Simulation summary

We ran PET-OMat-S+D3(BJ) (machine-learned potential) on ethanedinitrile in Pbca (-2% (001) biaxial strain) and found that its atomic volume is 17.5 Å^3/atom.